Simulation summary

Compound  Case  Theory  Remark  Result
Ru(acac)3 adsorbed on hydroxylated anatase TiO2(001), with 4.7 terminal OH per nm²  non-dissociative adsorption, θ = 0.39 nm⁻²  rev-vdW-DF2//r2SCAN+rVV10  not checked against measurements; the gap nearly closes, so it's sensitive to the cell and method; the real surface's reconstruction is left out  adsorption energy, defined as E(adsorbate/surface) − E(surface) − E(free adsorbate) -1.24 eV
Cl on O's site in amorphous In-Ga-Zn oxide (In:Ga:Zn = 2:1:2)  at an O site originally bonded to Ga at 1.94 Å, Zn at 1.98 Å, Zn at 1.99 Å, In at 2.22 Å  HSE06 (relaxed in HSE06)  a learned potential made the glass; not checked against measurements; one site in one model  Fermi level, counted upwards from the conduction band minimum, at which the ion takes two electrons and parts into a neutral O vacancy and a distant ion (charge +1) 0.83 eV